{"formula": "indium gallium zinc oxide", "sg": "P2/m", "case": "Zn on the Ga site, row-ordered Ga/Zn, charge state +1, S = 1, approximately Cs symmetry", "xc": "hybrid DFT (HSE06)", "sum of Ga atomic spin populations [electrons]": -0.02, "sum of In atomic spin populations [electrons]": -0.01, "sum of O atomic spin populations [electrons]": 1.99, "sum of Zn atomic spin populations [electrons]": 0.04}